Calculated properties

* InGaZnO$_4$ (amorphous), Ga atom (neighbours O at 1.89, 1.89, 1.92 and 2.01 Å; H at 1.75 Å; nearest metal Ga at 2.95 Å; 1.75 Å from the defect) at interstitial H (charge -1; as H on metal; nearest metals Ga at 1.8 Å, In at 2.0 Å, Zn at 2.3 Å, Ga at 2.9 Å and In at 3.2 Å): LAK ΔSCF on r2SCAN geometries (remark: not checked against measurements; a learned potential made the glass; usually not the lowest form at this charge; includes a lasting rearrangement of the glass; without the cell's charged background, about 0.2 eV higher per unit of positive charge) Ga 2p binding energy relative to the average for gallium in the defect-free film -0.16 eV